DFT results

r2SCAN ΔSCF on r2SCAN+rVV10 geometries run on hydroxyl-covered monoclinic HfO₂(1̄11) with OH densities of 2.3 nm⁻² (terminal) and 2.3 nm⁻² (bridging), surface Hf atom (bonded to H and 6 O; 2.1 Å below the adsorbate-free surface's top heavy atom) beside intact adsorbed AlHMe2, surface coverage 0.76 nm⁻² (remark: its lab check passed, but had no case like this; its calibration, in a metal, may not carry over; a bond of the surface opens; less sure for a transition metal in a compound) finished: Hf 4f7/2 BE (vs. E_vac of the adsorbate-free surface, one-point calibration to experiment) = 21.32 eV